{"compound": "NiPd2Co2", "space_group": "R3m, no. 160", "method": "HSE06 hybrid DFT", "remark": "doubtful: it includes the strain energy of another functional's geometry", "formation enthalpy [eV/atom]": -0.05}
{"compound": "Ge3Bi2S6", "space_group": "Cm, no. 8", "system": "As_S (site 3 of 6), 1 in every 18 substituted", "method": "HSEsol", "mean density of states in a window of roughly ±0.4 eV centred on EF [states/eV per atom]": 0.127}